| Compound | Case | Theory | Remark | Formation energy at the electrode's Fermi level (against double hcp La and hcp Hf) [eV] |
|---|---|---|---|---|
| La_Hf substitution in the TiN(001)/amorphous HfO₂/TiN(001) sandwich | 5.4 Å from the electrode's outer plane at interface 1, in the amorphous HfO2, at a site bonded to 6 O, 8.6×10¹³ per cm² | LAK | one site in one model; not checked against measurements | 0.91 |